Simulation summary

compound  space group  system  functional  density of electronic states g(E) within roughly 0.2 eV on either side of the Fermi level [states/eV per atom]
SrCuO₂  Cmmm, #65  on the lattice of SrAgO2  PBEsol  0.623